DFT results

a-InGaZnO4, O atom (bonded to 1 In, 1 Ga and 2 Zn; 2.63 Å from the defect) at an O vacancy holding one H (charge -1; as H on metal; the missing O was bonded to 3 In and 1 Zn; nearest metals Zn at 1.5 Å, Zn at 1.7 Å, Zn at 1.8 Å, Zn at 2.4 Å and Zn at 3.2 Å) / HSE06 on r2SCAN geometries (remark: such values missed their lab check; a learned potential made the glass; metals trap two of the electrons, and in HSE06 such forms are almost never as stable as charge +1; includes a lasting rearrangement of the glass) / nuclear quadrupole coupling constant C_Q of ¹⁷O: -3.90 MHz
amorphous In-Ga-Zn-O (In:Ga:Zn = 4:2:3), O atom (neighbours Ga at 1.84 Å (which has 3 O), Zn at 1.90 Å (4 O), In at 2.14 Å (5 O); 2.23 Å from the defect) at an O vacancy holding two H (charge 0; as two H on metals; the missing O was bonded to 2 In and 2 Ga; nearest metals Ga at 1.7 Å, Ga at 2.2 Å, In at 2.4 Å, In at 2.4 Å and Zn at 3.6 Å) / LAK on r2SCAN geometries (remark: such values missed their lab check; a learned potential made the glass) / nuclear quadrupole coupling constant C_Q of ¹⁷O: 5.17 MHz / EFG asymmetry parameter η: 0.13
amorphous In-Ga-Zn-O (In:Ga:Zn = 1:1:2), O atom (bonded to 1 Ga and 2 Zn; 3.71 Å from the defect) at interstitial H (charge +1; as a hydroxyl; nearest metals Ga at 2.4 Å, Zn at 2.5 Å, Zn at 2.6 Å, Zn at 2.8 Å and Ga at 2.9 Å) / r2SCAN (remark: such values missed their lab check; a learned potential made the glass) / nuclear quadrupole coupling constant C_Q of ¹⁷O: 4.16 MHz / EFG asymmetry parameter η: 0.84
a-In2O3, O atom (bonded to 4 In at 2.15 to 2.35 Å) (the higher in coupling of 2 such), pristine, quenched model 1 / HSE06 on r2SCAN geometries (remark: such values missed their lab check; a learned potential made the glass) / nuclear quadrupole coupling constant C_Q of ¹⁷O: 3.85 MHz